Computed values

monoclinic HfO2 (space group P21/c), Sr on Hf's site, net spin 2 μB at charge +2 and 1 μB at charge +1, in a metastable form at charge +2
functional: HSE06
remark: the host also self-traps holes; such energies were too low in their lab check
vertical photoionization energy (hole release from charge +2): 1.72 eV